Simulation summary

compound; space group; system; theory; remark; surface energy σ [J/m²]
GdCuO3(1 0 0); Pnma; 9.4 Å film; MACE-MPA-0 (machine-learned potential); -; 0.97
Ti3In3Al2(10-10); P-62m; 19.2 Å film; HSE06; doubtful: it includes the strain energy of another functional's geometry; 1.36